Simulation summary

[LDA (VWN)] AuMn (Pm3̄m, cubic) (remark: not the ground state): calculated band gap = 0.00 eV; vs expt.: AuMn (phase not stated): band gap = 0 eV (metallic, no gap)
[DFT (PBEsol)] Ta₂Nb₂CN₃ (I4/mmm, tetragonal), +1.5% isotropic strain within the (001) plane: calculated band gap = 0.00 eV